Simulation summary

With r²SCAN+rVV10, we obtain for RbCeTe4 [P4/nbm] a conduction-band density-of-states effective mass of 7.0 m₀, a conduction band effective density of states Nc at 300 K of 4.7e+20 per cm³, an E(next same-spin CB) − E(lowest CB) of 0.00 eV, a hole effective mass mp* of 1.8 m₀, a hole density-of-states effective mass of 2.8 m₀ and a valence band effective density of states Nv at 300 K of 1.2e+20 per cm³.

Calculations on OsVLiGe [F-43m] with r2SCAN meta-GGA yield a conduction-band density-of-states effective mass of 1.3 m₀, a conduction band effective density of states Nc at 300 K of 3.7e+19 per cm³, a ΔE to next CB of 0.90 eV, a hole effective mass mp* of 0.61 m₀, a hole density-of-states effective mass of 2.5 m₀ and a valence band effective density of states Nv at 300 K of 1e+20 per cm³.

With r2SCAN meta-GGA, we obtain for Au2CdF8 [P4/mcc] a conduction-band density-of-states effective mass of 1.7 m₀, a conduction band effective density of states Nc at 300 K of 5.7e+19 per cm³, a ΔE to next CB of 0.36 eV, a hole effective mass mp* of 3.3 m₀, a hole density-of-states effective mass of 5.7 m₀ and a valence band effective density of states Nv at 300 K of 3.4e+20 per cm³.

With r2SCAN meta-GGA, we obtain for Np3LiRb4O12 [Im-3m] a conduction-band density-of-states effective mass of 23 m₀, a conduction band effective density of states Nc at 300 K of 2.8e+21 per cm³, an E(next same-spin CB) − E(lowest CB) of 0.47 eV, a hole density-of-states effective mass of 26 m₀, a valence band effective density of states Nv at 300 K of 3.3e+21 per cm³ and a separation of the two highest valence bands in the VBM spin channel of 0.67 eV.

With r2SCAN meta-GGA, we obtain for sodium tetrathioantimonate [I-43m] a conduction-band density-of-states effective mass of 0.99 m₀, a conduction band effective density of states Nc at 300 K of 2.5e+19 per cm³, a ΔE to next CB of 1.84 eV, a hole effective mass mp* of 1.6 m₀, a hole density-of-states effective mass of 3.1 m₀ and a valence band effective density of states Nv at 300 K of 1.3e+20 per cm³.

Calculations on ScCuCe2S5 [Cmc21] with r2SCAN meta-GGA yield a conduction-band density-of-states effective mass of 1.2 m₀, a conduction band effective density of states Nc at 300 K of 3.3e+19 per cm³, an E(next same-spin CB) − E(lowest CB) of 0.31 eV, an energy offset to the CBM of the other spin channel of 0.04 eV, a hole effective mass mp* of 13 m₀ and a hole density-of-states effective mass of 6.4 m₀.

With r2SCAN meta-GGA, we obtain for PbBa2 [Pnma] a conduction-band density-of-states effective mass of 0.35 m₀, a conduction band effective density of states Nc at 300 K of 5.2e+18 per cm³, a ΔE to next CB of 0.30 eV, a hole effective mass mp* of 0.36 m₀, a hole density-of-states effective mass of 0.55 m₀ and a valence band effective density of states Nv at 300 K of 1e+19 per cm³.

With r2SCAN meta-GGA, we obtain for CsK2In3F12 [R-3m] a conduction-band density-of-states effective mass of 0.64 m₀, a conduction band effective density of states Nc at 300 K of 1.3e+19 per cm³, a ΔE to next CB of 2.80 eV, a hole effective mass mp* of 11 m₀, a hole density-of-states effective mass of 16 m₀ and a valence band effective density of states Nv at 300 K of 1.6e+21 per cm³.